Crystal, Case, Functional, Remark, Result
intermediate in the aqueous cleavage of the Si-Si bond of Si(SiH3)(OH)2-SiH3 (a cluster model of silicon) by HF, "2 further explicit waters, etchant at 1 mol/L, associative path; at this point: adduct", ωB97M-V/SMD//B3LYP-D4, -, Si-Si Wiberg bond order (bond to the leaving group) 0.91; intrinsic atomic orbital charge on the central Si 1.14 e; intrinsic atomic orbital charge on the leaving Si 0.30 e; Si-F Wiberg bond order (new bond) 0.40
"intermediate in the aqueous oxidation of the Si-Si bond of SiF2-Si on an edge of a ten-atom cage cut from silicon and capped with H, as on a (100) face (a cluster model of silicon) by H2O2 with NH3", "3 further explicit waters, etchant at 1 mol/L, its parts already together, multistep oxidation; at this point: adduct", ωB97M-V/SMD//B3LYP-D4, -, Si-Si Wiberg bond order (bond to the leaving group) 0.89; intrinsic atomic orbital charge on the central Si 1.25 e; intrinsic atomic orbital charge on the leaving Si -0.04 e; Si-O Wiberg bond order (new bond) 0.51
the second transition state in the aqueous cleavage of the Si-Si bond of SiF3-SiH3 (a cluster model of silicon) by HF with H3O⁺, "3 further explicit waters, etchant at 1 mol/L, its parts already together, associative path; at this point: Si-Si breaks and H transfer", ωB97M-V/SMD//B3LYP-D4, -, Si-Si Wiberg bond order (bond to the leaving group) 0.20; intrinsic atomic orbital charge on the central Si 2.11 e; intrinsic atomic orbital charge on the leaving Si -0.15 e
second transition state of NH2O⁻-induced Si-Si bond cleavage in the Si cluster model SiHF2-SiH3 in aqueous solution, "3 further explicit waters, etchant at 1 mol/L, associative path; at this point: Si-O forms", ωB97M-V/SMD//B3LYP-D4, -, Si-Si Wiberg bond order (bond to the leaving group) 0.83; intrinsic atomic orbital charge on the central Si 1.34 e; intrinsic atomic orbital charge on the leaving Si 0.23 e; Si-O Wiberg bond order (forming bond) 0.22
second transition state of OH⁻-induced Si-Si bond cleavage in the Si cluster model SiH(SiH3)2-SiH3 in aqueous solution, "no further explicit waters, etchant at 1 mol/L, associative path; at this point: Si-Si breaks", ωB97M-V/SMD//B3LYP-D4, -, Si-Si Wiberg bond order (bond to the leaving group) 0.52; intrinsic atomic orbital charge on the central Si 0.59 e; intrinsic atomic orbital charge on the leaving Si -0.02 e
first intermediate in the aqueous cleavage of the Si-Si bond of SiF3-SiH2PH2 (a cluster model of phosphorus-doped silicon) by F⁻, "3 further explicit waters, etchant at 1 mol/L, associative path; at this point: adduct", ωB97M-V/SMD//B3LYP-D4, -, Si-Si Wiberg bond order (bond to the leaving group) 0.87; intrinsic atomic orbital charge on the central Si 1.67 e; intrinsic atomic orbital charge on the leaving Si 0.27 e
"second transition state in the aqueous cleavage of the Si-Si bond of Si(OH)2-Si on an edge of a ten-atom cage cut from silicon and capped with H, as on a (100) face (a cluster model of silicon) by water (helped by H3PO4)", "3 further explicit waters, etchant at 1 mol/L, associative path; at this point: Si-Si breaks and H transfer", ωB97M-V/SMD//B3LYP-D4, -, Si-Si Wiberg bond order (bond to the leaving group) 0.27; intrinsic atomic orbital charge on the central Si 1.45 e; intrinsic atomic orbital charge on the leaving Si -0.40 e
"second transition state (TS2) of Si–Si bond oxidation by H2O2 in water, SiF3–SiH2OH cluster model of Si", "3 further explicit waters, etchant at 1 mol/L, multistep oxidation; at this point: H transfer", ωB97M-V/SMD//B3LYP-D4, -, Si-Si Wiberg bond order (bond to the leaving group) 0.87; intrinsic atomic orbital charge on the central Si 1.61 e; intrinsic atomic orbital charge on the leaving Si 0.75 e
first transition state in the aqueous cleavage of the Si-Si bond of Si(OH)3-Si(SiH3)3 (a cluster model of silicon) by water, "3 further explicit waters, in pure water, associative path; at this point: Si-O forms", ωB97M-V/SMD//B3LYP-D4, -, Si-Si Wiberg bond order (bond to the leaving group) 0.87; intrinsic atomic orbital charge on the central Si 1.55 e; intrinsic atomic orbital charge on the leaving Si -0.25 e; Si-O Wiberg bond order (forming bond) 0.21
fourth transition state in the aqueous cleavage of the Si-Si bond of SiF3-SiH2F (a cluster model of silicon) by HF2⁻, "3 further explicit waters, etchant at 1 mol/L, associative path; at this point: Si-Si breaks and H transfer", ωB97M-V/SMD//B3LYP-D4, -, Si-Si Wiberg bond order (bond to the leaving group) 0.18; intrinsic atomic orbital charge on the central Si 2.01 e; intrinsic atomic orbital charge on the leaving Si 0.34 e
second transition state in the aqueous oxidation of the Si-Si bond of Si(SiH3)3-SiH3 (a cluster model of silicon) by H2O2 with F⁻, "3 further explicit waters, etchant at 1 mol/L, its parts already together, multistep oxidation; at this point: 2 Si-O bonds form, O-O breaks and H transfer", ωB97M-V/SMD//B3LYP-D4, -, Si-Si Wiberg bond order (bond to the leaving group) 0.16; intrinsic atomic orbital charge on the central Si -0.45 e; intrinsic atomic orbital charge on the leaving Si 1.03 e; Si-O Wiberg bond order (forming bond) 0.15
first intermediate (INT1) of the OH⁻-induced Si-Si bond cleavage in Si(SiH3)F2-SiH3 (silicon cluster model) in water, "2 further explicit waters, etchant at 1 mol/L, associative path; at this point: adduct", ωB97M-V/SMD//B3LYP-D4, -, Si-Si Wiberg bond order (bond to the leaving group) 0.91; intrinsic atomic orbital charge on the central Si 1.19 e; intrinsic atomic orbital charge on the leaving Si 0.31 e; Si-O Wiberg bond order (new bond) 0.68
the third transition state in the aqueous cleavage of the Si-Si bond of SiHF2-SiH3 (a cluster model of silicon) by HF2⁻ with NH4⁺, "3 further explicit waters, etchant at 1 mol/L, its parts already together, associative path; at this point: Si-Si breaks", ωB97M-V/SMD//B3LYP-D4, -, Si-Si Wiberg bond order (bond to the leaving group) 0.25; intrinsic atomic orbital charge on the central Si 1.71 e; intrinsic atomic orbital charge on the leaving Si -0.19 e
first transition state in the aqueous oxidation of the Si-Si bond of Si(SiH3)3-SiH3 (a cluster model of silicon) by H2O2 with NH3, "3 further explicit waters, etchant at 1 mol/L, its parts already together, multistep oxidation; at this point: Si-O forms", ωB97M-V/SMD//B3LYP-D4, the vibrations don't confirm a saddle, Si-Si Wiberg bond order (bond to the leaving group) 0.97; intrinsic atomic orbital charge on the central Si -0.17 e; intrinsic atomic orbital charge on the leaving Si 0.47 e
"second intermediate in the aqueous cleavage of the Si-Si bond of SiF2-Si on an edge of a ten-atom cage cut from silicon and capped with H, as on a (100) face (a cluster model of silicon) by HF with H3O⁺", "3 further explicit waters, etchant at 1 mol/L, its parts already together, associative path; at this point: with the bond broken and a new group on the center", ωB97M-V/SMD//B3LYP-D4, -, Si-Si Wiberg bond order (bond to the leaving group) 0.06; intrinsic atomic orbital charge on the central Si 1.67 e; intrinsic atomic orbital charge on the leaving Si -0.40 e
the first intermediate in the aqueous cleavage of the Si-Si bond of SiH3-SiH3 (a cluster model of silicon) by NH2O⁻, "3 further explicit waters, etchant at 1 mol/L, associative path; at this point: adduct", ωB97M-V/SMD//B3LYP-D4, -, Si-Si Wiberg bond order (bond to the leaving group) 0.97; intrinsic atomic orbital charge on the central Si 0.51 e; intrinsic atomic orbital charge on the leaving Si 0.31 e; Si-O Wiberg bond order (new bond) 0.33
first intermediate in the aqueous oxidation of the Si-Si bond of SiF3-SiH2F (a cluster model of silicon) by HO2⁻, "3 further explicit waters, etchant at 1 mol/L, multistep oxidation; at this point: adduct", ωB97M-V/SMD//B3LYP-D4, -, Si-Si Wiberg bond order (bond to the leaving group) 0.85; intrinsic atomic orbital charge on the central Si 1.63 e; intrinsic atomic orbital charge on the leaving Si 0.78 e; Si-O Wiberg bond order (new bond) 0.71
earliest transition state on the aqueous H2O2 oxidation path of the Si-Si bond of the silicon cluster SiF3-SiH2OH, "3 further explicit waters, etchant at 1 mol/L, multistep oxidation; at this point: Si-O forms", ωB97M-V/SMD//B3LYP-D4, -, Si-Si Wiberg bond order (bond to the leaving group) 0.87; intrinsic atomic orbital charge on the central Si 1.60 e; intrinsic atomic orbital charge on the leaving Si 0.80 e; Si-O Wiberg bond order (forming bond) 0.24
third transition state in the aqueous oxidation of the Si-Si bond of SiF3-SiF3 (a cluster model of silicon) by H2O2, "3 further explicit waters, etchant at 1 mol/L, multistep oxidation; at this point: H transfer", ωB97M-V/SMD//B3LYP-D4, -, Si-Si Wiberg bond order (bond to the leaving group) 0.80; intrinsic atomic orbital charge on the central Si 1.64 e; intrinsic atomic orbital charge on the leaving Si 1.55 e
second intermediate in the aqueous oxidation of the Si-Si bond of SiF3-SiF3 (a cluster model of silicon) by peracetic acid, "3 further explicit waters, etchant at 1 mol/L, multistep oxidation; at this point: with the bond whole", ωB97M-V/SMD//B3LYP-D4, -, Si-Si Wiberg bond order (bond to the leaving group) 0.79; intrinsic atomic orbital charge on the central Si 1.56 e; intrinsic atomic orbital charge on the leaving Si 1.60 e
"first transition state in the aqueous oxidation of the Si-Si bond of Si(OH)F-Si on an edge of a ten-atom cage cut from silicon and capped with H, as on a (100) face (a cluster model of silicon) by H2O2 with F⁻", "3 further explicit waters, etchant at 1 mol/L, its parts already together, multistep oxidation; at this point: Si-O forms and 2 H transfers", ωB97M-V/SMD//B3LYP-D4, -, Si-Si Wiberg bond order (bond to the leaving group) 0.87; intrinsic atomic orbital charge on the central Si 1.17 e; intrinsic atomic orbital charge on the leaving Si -0.04 e; Si-O Wiberg bond order (forming bond) 0.38
intermediate in the aqueous cleavage of the Si-Si bond of Si(SiH3)(OH)2-SiH3 (a cluster model of silicon) by water, "1 further explicit water, in pure water, associative path; at this point: adduct", ωB97M-V/SMD//B3LYP-D4, -, Si-Si Wiberg bond order (bond to the leaving group) 0.91; intrinsic atomic orbital charge on the central Si 1.12 e; intrinsic atomic orbital charge on the leaving Si 0.30 e
first intermediate (INT1) of the OH⁻-induced Si-Si bond cleavage in SiF3-SiH2OH (silicon cluster model) in water, "3 further explicit waters, etchant at 1 mol/L, associative path; at this point: adduct", ωB97M-V/SMD//B3LYP-D4, -, Si-Si Wiberg bond order (bond to the leaving group) 0.86; intrinsic atomic orbital charge on the central Si 1.60 e; intrinsic atomic orbital charge on the leaving Si 0.73 e; Si-O Wiberg bond order (new bond) 0.68
first intermediate in the aqueous cleavage of the Si-Si bond of SiH2-SiH2 in the ring SiH2(SiH2)5 (a cluster model of amorphous silicon) by F⁻, "3 further explicit waters, etchant at 1 mol/L, associative path; at this point: adduct", ωB97M-V/SMD//B3LYP-D4, -, Si-Si Wiberg bond order (bond to the leaving group) 0.97; intrinsic atomic orbital charge on the central Si 0.48 e; intrinsic atomic orbital charge on the leaving Si 0.17 e; Si-F Wiberg bond order (new bond) 0.24